Task: estimate the HISS result for an O vacancy with added S near the interface of amorphous HfO2 on amorphous In2O3 (1.0 Å into the amorphous HfO2 from interface 1) (remark: one site in one model; shallow levels aren't counted).
Answer: energetically favored charge state with the Fermi level at the top of the valence band of amorphous In2O3 4 e and q at EF = E_CBM of amorphous In2O3 0.00 e

Q: What does LAK on r2SCAN geometries give for an H atom (of a hydroxyl; nearest O at 0.999 and 1.64 Å; its O has Ga at 1.88 Å (which has 4 O), Ga at 2.12 Å (5 O), In at 2.39 Å (6 O)) at interstitial H (charge +1; as a hydroxyl; nearest metals Ga at 2.3 Å, Ga at 2.3 Å, Ga at 2.5 Å, Ga at 2.9 Å and In at 3.2 Å) in amorphous In-Ga oxide (In:Ga = 1:1) (remark: such values missed their lab check, which had only other elements; a learned potential made the glass)?
A: The ²H quadrupole coupling constant C_Q is 0.190 MHz and the electric field gradient asymmetry parameter is 0.05.

Task: estimate the ωB97X-D3(BJ) result for gaseous Co(SiCl3)(CO)3 (name: tricarbonyl(trichlorosilyl)cobalt).
Answer: R_Co–Si 2.164 Å, shortest Co–C bond length (central atom to ligand) 1.771 Å, maximum Co–C distance (central atom to ligand) 1.813 Å, smallest C–Co–C bond angle 98 degrees, widest angle at cobalt between two Co–C bonds 132 degrees and minimum C-Co-Si angle 90 degrees

Q: What does ωB97M-V/C-PCM//B3LYP-D4 with no outer waters give for [YF(H2O)7]²⁺ + F⁻ = [YF2(H2O)6]⁺ + H2O in aqueous solution (remark: the same calculation in ωB97M-V/SMD missed its lab check)?
A: The log10 of the complex formation constant at 25 °C is 18.7.

Q: What does rev-vdW-DF2 give for the reaction Ti(N(CH3)2)2(NH)* → Ti(N(CH3)2)2* + NH* on N/Ti-terminated TiN(100) (remark: this method missed its lab check)?
A: The activation energy from the adsorbed reactant is 2.59 eV.

Q: What does r2SCAN+rVV10//rev-vdW-DF2 give for the reaction C2H2* → 2 CH* on Rh(111) precovered with 4.0 N per nm² (1.01 nm² cell) (remark: not checked against measurements; the slab's lower magnetic state isn't used)?
A: The reaction energy for separately adsorbed reactants and products is -0.20 eV.

Task: estimate the r2SCAN+rVV10 result for MoO2Cl2 adsorbed on a full inhibitor layer of aniline (bound by aniline + OH* → C6H6N* + H2O; 3.9 per nm²) on amorphous Ta2O5 with 4.7 OH per nm² (1.27 nm² cell) (remark: one patch of a glass that a learned potential made; the slab has a lower form).
Answer: minimum Mo(molecule)–C(inhibitor) distance 3.37 Å, elevation of the precursor's Mo above the highest non-hydrogen atom of the undisturbed layer -0.5 Å and net Bader charge on the adsorbed molecule -0.05 e

Task: estimate the HSE06 hybrid DFT result for C incorporated on the O sublattice in α-quartz SiO2 (P3221) (charge 0, spin 1, about C1 symmetry, nucleus: Si with 3 O at 1.61 to 1.62 Å and 1 C at 1.79 Å, 1.79 Å from the atom with the most spin, the lower in isotropic coupling's size of 2 such) (remark: the isotropic part lacks core polarization).
Answer: smallest-magnitude principal value of the ²⁹Si hyperfine tensor 25.2 MHz, middle principal silicon-29 HFC value by magnitude 27.2 MHz and largest-magnitude principal component of A(²⁹Si) 31.4 MHz